{"formula": "gaseous Co(CO)(NO)(NMe3)", "case": "name: carbonyl(nitrosyl)(trimethylamine)cobalt", "xc": "G0W0@ωB97X-D3(BJ)//ωB97X-D3(BJ)", "remark": "not checked against measurements; spin-contaminated", "electron binding energy of occupied level 19, numbered downward from the highest with degenerate levels taken together [eV]": 15.0, "electron binding energy of occupied level 20, numbered downward from the highest with degenerate levels taken together [eV]": 15.1, "electron binding energy of occupied level 21, numbered downward from the highest with degenerate levels taken together [eV]": 15.1, "electron binding energy of occupied level 22, numbered downward from the highest with degenerate levels taken together [eV]": 15.2, "electron binding energy of occupied level 23, numbered downward from the highest with degenerate levels taken together [eV]": 15.3, "electron binding energy of occupied level 24, numbered downward from the highest with degenerate levels taken together [eV]": 16.0}
{"formula": "gaseous MoCl5(SMe)", "case": "name: pentachloro(methanethiolato)molybdenum", "xc": "G0W0@ωB97X-D3(BJ)//ωB97X-D3(BJ)", "remark": "not checked against measurements; spin-contaminated", "electron binding energy of occupied level 19, numbered downward from the highest with degenerate levels taken together [eV]": 21.0, "electron binding energy of occupied level 20, numbered downward from the highest with degenerate levels taken together [eV]": 21.7, "electron binding energy of occupied level 21, numbered downward from the highest with degenerate levels taken together [eV]": 24.4, "electron binding energy of occupied level 22, numbered downward from the highest with degenerate levels taken together [eV]": 24.7, "electron binding energy of occupied level 23, numbered downward from the highest with degenerate levels taken together [eV]": 25.1, "electron binding energy of occupied level 24, numbered downward from the highest with degenerate levels taken together [eV]": 25.7}
{"formula": "gaseous TaEtCl4", "case": "name: tetrachloro(ethyl)tantalum", "xc": "G0W0@ωB97X-D3(BJ)//ωB97X-D3(BJ)", "remark": "not checked against measurements", "electron binding energy of occupied level 19, numbered downward from the highest with degenerate levels taken together [eV]": 25.0, "electron binding energy of occupied level 20, numbered downward from the highest with degenerate levels taken together [eV]": 25.5}
{"formula": "gaseous TaF4(NHtBu)", "case": "name: (tert-butylamido)tetrafluorotantalum", "xc": "G0W0@ωB97X-D3(BJ)//ωB97X-D3(BJ)", "remark": "not checked against measurements", "electron binding energy of occupied level 19, numbered downward from the highest with degenerate levels taken together [eV]": 16.7, "electron binding energy of occupied level 20, numbered downward from the highest with degenerate levels taken together [eV]": 17.1, "electron binding energy of occupied level 21, numbered downward from the highest with degenerate levels taken together [eV]": 17.2, "electron binding energy of occupied level 22, numbered downward from the highest with degenerate levels taken together [eV]": 19.2, "electron binding energy of occupied level 23, numbered downward from the highest with degenerate levels taken together [eV]": 22.9, "electron binding energy of occupied level 24, numbered downward from the highest with degenerate levels taken together [eV]": 24.8}
{"formula": "gaseous Mo(NtBu)(NH2)", "case": "name: amido(tert-butylimido)molybdenum", "xc": "G0W0@ωB97X-D3(BJ)//ωB97X-D3(BJ)", "remark": "not checked against measurements", "electron binding energy of occupied level 19, numbered downward from the highest with degenerate levels taken together [eV]": 15.9, "electron binding energy of occupied level 20, numbered downward from the highest with degenerate levels taken together [eV]": 17.5, "electron binding energy of occupied level 21, numbered downward from the highest with degenerate levels taken together [eV]": 22.2, "electron binding energy of occupied level 22, numbered downward from the highest with degenerate levels taken together [eV]": 22.6, "electron binding energy of occupied level 23, numbered downward from the highest with degenerate levels taken together [eV]": 25.5, "electron binding energy of occupied level 24, numbered downward from the highest with degenerate levels taken together [eV]": 26.5}
{"formula": "gaseous Ru(EtCp)Et", "case": "name: ethyl(ethylcyclopentadienyl)ruthenium", "xc": "G0W0@ωB97X-D3(BJ)//ωB97X-D3(BJ)", "remark": "not checked against measurements", "electron binding energy of occupied level 19, numbered downward from the highest with degenerate levels taken together [eV]": 19.6, "electron binding energy of occupied level 20, numbered downward from the highest with degenerate levels taken together [eV]": 20.3, "electron binding energy of occupied level 21, numbered downward from the highest with degenerate levels taken together [eV]": 22.3, "electron binding energy of occupied level 22, numbered downward from the highest with degenerate levels taken together [eV]": 23.9, "electron binding energy of occupied level 23, numbered downward from the highest with degenerate levels taken together [eV]": 24.6, "electron binding energy of occupied level 24, numbered downward from the highest with degenerate levels taken together [eV]": 26.7}
{"formula": "gaseous IrCp(CO)2", "case": "name: dicarbonyl(cyclopentadienyl)iridium", "xc": "G0W0@ωB97X-D3(BJ)//ωB97X-D3(BJ)", "remark": "not checked against measurements", "electron binding energy of occupied level 19, numbered downward from the highest with degenerate levels taken together [eV]": 34.0}
{"formula": "gaseous ZrCl2(NMe2)", "case": "name: dichloro(dimethylamido)zirconium", "xc": "G0W0@ωB97X-D3(BJ)//ωB97X-D3(BJ)", "remark": "not checked against measurements", "electron binding energy of occupied level 19, numbered downward from the highest with degenerate levels taken together [eV]": 37.5}
{"formula": "gaseous Ir(iPr-amd)(CO)2", "case": "name: dicarbonyl(N,N'-diisopropylacetamidinato)iridium", "xc": "G0W0@ωB97X-D3(BJ)//ωB97X-D3(BJ)", "remark": "not checked against measurements", "electron binding energy of occupied level 19, numbered downward from the highest with degenerate levels taken together [eV]": 15.4, "electron binding energy of occupied level 20, numbered downward from the highest with degenerate levels taken together [eV]": 15.6, "electron binding energy of occupied level 21, numbered downward from the highest with degenerate levels taken together [eV]": 15.6, "electron binding energy of occupied level 22, numbered downward from the highest with degenerate levels taken together [eV]": 15.8, "electron binding energy of occupied level 23, numbered downward from the highest with degenerate levels taken together [eV]": 15.9, "electron binding energy of occupied level 24, numbered downward from the highest with degenerate levels taken together [eV]": 16.6}
{"formula": "gaseous V(NMe2)3", "case": "name: tris(dimethylamido)vanadium", "xc": "G0W0@ωB97X-D3(BJ)//ωB97X-D3(BJ)", "remark": "not checked against measurements", "electron binding energy of occupied level 19, numbered downward from the highest with degenerate levels taken together [eV]": 15.8, "electron binding energy of occupied level 20, numbered downward from the highest with degenerate levels taken together [eV]": 19.6, "electron binding energy of occupied level 21, numbered downward from the highest with degenerate levels taken together [eV]": 22.5, "electron binding energy of occupied level 22, numbered downward from the highest with degenerate levels taken together [eV]": 26.8}
{"formula": "gaseous SiF2(OEt)", "case": "name: ethoxodifluorosilicon", "xc": "G0W0@ωB97X-D3(BJ)//ωB97X-D3(BJ)", "remark": "not checked against measurements", "electron binding energy of occupied level 19, numbered downward from the highest with degenerate levels taken together [eV]": 24.9, "electron binding energy of occupied level 20, numbered downward from the highest with degenerate levels taken together [eV]": 31.9, "electron binding energy of occupied level 21, numbered downward from the highest with degenerate levels taken together [eV]": 37.3, "electron binding energy of occupied level 22, numbered downward from the highest with degenerate levels taken together [eV]": 37.8}
{"formula": "gaseous MoF4(OH)", "case": "name: tetrafluoro(hydroxo)molybdenum", "xc": "G0W0@ωB97X-D3(BJ)//ωB97X-D3(BJ)", "remark": "not checked against measurements", "electron binding energy of occupied level 19, numbered downward from the highest with degenerate levels taken together [eV]": 37.5}
{"formula": "gaseous Ni(dmae)2", "case": "name: bis(2-dimethylaminoethoxo)nickel", "xc": "G0W0@ωB97X-D3(BJ)//ωB97X-D3(BJ)", "remark": "not checked against measurements", "electron binding energy of occupied level 19, numbered downward from the highest with degenerate levels taken together [eV]": 14.6, "electron binding energy of occupied level 20, numbered downward from the highest with degenerate levels taken together [eV]": 14.9, "electron binding energy of occupied level 21, numbered downward from the highest with degenerate levels taken together [eV]": 15.8, "electron binding energy of occupied level 22, numbered downward from the highest with degenerate levels taken together [eV]": 16.6, "electron binding energy of occupied level 23, numbered downward from the highest with degenerate levels taken together [eV]": 19.1, "electron binding energy of occupied level 24, numbered downward from the highest with degenerate levels taken together [eV]": 20.7}
{"formula": "gaseous Ir(thd)(CO)2", "case": "name: dicarbonyl(2,2,6,6-tetramethyl-3,5-heptanedionato)iridium", "xc": "G0W0@ωB97X-D3(BJ)//ωB97X-D3(BJ)", "remark": "not checked against measurements", "electron binding energy of occupied level 19, numbered downward from the highest with degenerate levels taken together [eV]": 15.3, "electron binding energy of occupied level 20, numbered downward from the highest with degenerate levels taken together [eV]": 15.4, "electron binding energy of occupied level 21, numbered downward from the highest with degenerate levels taken together [eV]": 15.6, "electron binding energy of occupied level 22, numbered downward from the highest with degenerate levels taken together [eV]": 15.8, "electron binding energy of occupied level 23, numbered downward from the highest with degenerate levels taken together [eV]": 16.0, "electron binding energy of occupied level 24, numbered downward from the highest with degenerate levels taken together [eV]": 16.2}
{"formula": "gaseous Ru(chd)(CO)2", "case": "name: dicarbonyl(1,3-cyclohexadiene)ruthenium", "xc": "G0W0@ωB97X-D3(BJ)//ωB97X-D3(BJ)", "remark": "not checked against measurements", "electron binding energy of occupied level 19, numbered downward from the highest with degenerate levels taken together [eV]": 24.0, "electron binding energy of occupied level 20, numbered downward from the highest with degenerate levels taken together [eV]": 26.3, "electron binding energy of occupied level 21, numbered downward from the highest with degenerate levels taken together [eV]": 34.0}
{"formula": "gaseous InMe(OiPr)", "case": "name: isopropoxo(methyl)indium", "xc": "G0W0@ωB97X-D3(BJ)//ωB97X-D3(BJ)", "remark": "not checked against measurements", "electron binding energy of occupied level 19, numbered downward from the highest with degenerate levels taken together [eV]": 24.4, "electron binding energy of occupied level 20, numbered downward from the highest with degenerate levels taken together [eV]": 29.3}
{"formula": "gaseous CF3CH2OCF2CHF2", "case": "name: 1,1,2,2-tetrafluoroethyl 2,2,2-trifluoroethyl ether", "xc": "G0W0@ωB97X-D3(BJ)//ωB97X-D3(BJ)", "remark": "not checked against measurements", "electron binding energy of occupied level 19, numbered downward from the highest with degenerate levels taken together [eV]": 26.9, "electron binding energy of occupied level 20, numbered downward from the highest with degenerate levels taken together [eV]": 34.1, "electron binding energy of occupied level 21, numbered downward from the highest with degenerate levels taken together [eV]": 38.7, "electron binding energy of occupied level 22, numbered downward from the highest with degenerate levels taken together [eV]": 40.2, "electron binding energy of occupied level 23, numbered downward from the highest with degenerate levels taken together [eV]": 41.4}
{"formula": "gaseous Cr(C6H6)(CO)2", "case": "name: (benzene)dicarbonylchromium", "xc": "G0W0@ωB97X-D3(BJ)//ωB97X-D3(BJ)", "remark": "not checked against measurements; a ground state's spin is unsure", "electron binding energy of occupied level 19, numbered downward from the highest with degenerate levels taken together [eV]": 20.2, "electron binding energy of occupied level 20, numbered downward from the highest with degenerate levels taken together [eV]": 24.2, "electron binding energy of occupied level 21, numbered downward from the highest with degenerate levels taken together [eV]": 27.1, "electron binding energy of occupied level 22, numbered downward from the highest with degenerate levels taken together [eV]": 33.7}
{"formula": "gaseous Ir(CO)(PF3)", "case": "name: carbonyl(trifluorophosphine)iridium", "xc": "G0W0@ωB97X-D3(BJ)//ωB97X-D3(BJ)", "remark": "not checked against measurements", "electron binding energy of occupied level 19, numbered downward from the highest with degenerate levels taken together [eV]": 40.0}
{"formula": "gaseous SiCl2(OMe)", "case": "name: dichloro(methoxo)silicon", "xc": "G0W0@ωB97X-D3(BJ)//ωB97X-D3(BJ)", "remark": "not checked against measurements", "electron binding energy of occupied level 19, numbered downward from the highest with degenerate levels taken together [eV]": 32.0}